Simulation summary

r2SCANh predicts that RuPb₂H₆ [Fm3̄m] has an atomic volume of 11.7 Å³ per atom.

DFT-r2SCAN predicts that Cr₃MoSe₆ [R3̄] has a net magnetic moment μ of 0.00 μB/atom.

diffusion Monte Carlo on cohesion (with LDA's fixed nodes, against r2SCAN) gives Ca9Si3Sb2 [P-3m1] a change in cohesive energy on going from DFT to diffusion QMC of -0.23 eV per atom.

DFT-r2SCAN predicts that Ca₁₃Ni₂Zn₂ [Immm] has a net magnetic moment μ of 0.00 μB/atom.